Simulation summary

1. the reactant complex of the gas-phase abstraction WOF4 + SiH3 → WOF3 + SiH3F, doublet: ωB97M-V//ωB97X-D3(BJ) (remark: not checked against measurements; strong spin-orbit coupling is left out) enthalpy at 298 K with respect to the infinitely separated reactants -14.9 kJ mol⁻¹
2. the reactant complex of the gas-phase ligand exchange RhF6 + Ga(CH3)3 → Rh(CH3)F5 + Ga(CH3)2F, quartet: PBE0-D3(BJ)//ωB97X-D3(BJ) (remark: not checked against measurements) enthalpy at 298 K with respect to the infinitely separated reactants -287.8 kJ mol⁻¹
3. pre-reaction complex for the gas-phase abstraction reaction Ga(C<sub>2</sub>H<sub>5</sub>)<sub>3</sub> + CH<sub>3</sub> → Ga(C<sub>2</sub>H<sub>4</sub>)(C<sub>2</sub>H<sub>5</sub>)<sub>2</sub> + CH<sub>4</sub>, doublet state: PW6B95-D3(BJ)//ωB97X-D3(BJ) (remark: not checked against measurements) enthalpy at 298 K with respect to the infinitely separated reactants -22.4 kJ mol⁻¹
4. initial complex formed between Ir(OH)<sub>2</sub>F<sub>4</sub> and H<sub>2</sub>O in the gas phase before protolytic cleavage to Ir(OH)<sub>3</sub>F<sub>3</sub> and HF, spin quartet: PW6B95-D3(BJ)//ωB97X-D3(BJ) (remark: not checked against measurements; strong spin-orbit coupling is left out) enthalpy at 298 K with respect to the infinitely separated reactants -50.6 kJ mol⁻¹
5. prereaction complex for the ligand exchange WH<sub>3</sub>(O)F(g) + BH<sub>3</sub>(g) → WH<sub>4</sub>(O)(g) + BH<sub>2</sub>F(g), total electron spin 0: ωB97M-V//ωB97X-D3(BJ) (ωB97X-V for some structures) (remark: not checked against measurements) enthalpy at 298 K with respect to the infinitely separated reactants -115.7 kJ mol⁻¹
6. complex of RhF<sub>5</sub> with GeH<sub>3</sub>F produced in the gas-phase abstraction reaction between RhF<sub>6</sub> and GeH<sub>3</sub>, on the triplet surface: PW6B95-D3(BJ)//ωB97X-D3(BJ) (remark: not checked against measurements) enthalpy at 298 K with respect to the infinitely separated reactants -471.6 kJ mol⁻¹
7. the product complex of the gas-phase abstraction Cu(iPr-amd) + O → Cu(CH3CH(CH3)NC(CH2)NCH(CH3)CH3) + OH, triplet; iPr-amd: N,N'-diisopropylacetamidinate: ωB97M-V//ωB97X-D3(BJ) (remark: not checked against measurements) enthalpy at 298 K with respect to the infinitely separated reactants -306.6 kJ mol⁻¹
8. exit-channel complex of the gas-phase MoH(O)<sub>2</sub>Cl + SiH<sub>4</sub> → MoH<sub>2</sub>(O)<sub>2</sub> + SiH<sub>3</sub>Cl ligand exchange, total electron spin 0: PBE0-D3(BJ)//ωB97X-D3(BJ) (remark: not checked against measurements) enthalpy at 298 K with respect to the infinitely separated reactants 27.8 kJ mol⁻¹
9. prereaction complex for the insertion TaCl<sub>5</sub>(g) + SiHCl(g) → Ta(SiHCl<sub>2</sub>)Cl<sub>4</sub>(g), total electron spin 0: ωB97M-V//ωB97X-D3(BJ) (remark: not checked against measurements) enthalpy at 298 K with respect to the infinitely separated reactants -96.1 kJ mol⁻¹
10. reactant complex of the gas-phase addition MoO2(acac)2 + BH3 → MoH(O)(BH2O)(acac)2, singlet; acac: acetylacetonate: PW6B95-D3(BJ)//ωB97X-D3(BJ) (remark: not checked against measurements) enthalpy at 298 K with respect to the infinitely separated reactants -88.6 kJ mol⁻¹
11. complex of the products Hf(N(CH<sub>3</sub>)<sub>2</sub>)I3 and Al(N(CH<sub>3</sub>)<sub>2</sub>)2I formed in the gas-phase ligand exchange of HfI<sub>4</sub> with Al(N(CH<sub>3</sub>)<sub>2</sub>)3, total electron spin 0: PW6B95-D3(BJ)//ωB97X-D3(BJ) (remark: not checked against measurements) enthalpy at 298 K with respect to the infinitely separated reactants -190.6 kJ mol⁻¹
12. ligand-transfer intermediate in the gas-phase reaction BBr<sub>3</sub> + TiCl<sub>4</sub> → BBr<sub>2</sub>Cl + TiBrCl<sub>3</sub>, singlet state, after bond formation but before bond cleavage: PW6B95-D3(BJ)//ωB97X-D3(BJ) (remark: not checked against measurements) enthalpy at 298 K with respect to the infinitely separated reactants 4.8 kJ mol⁻¹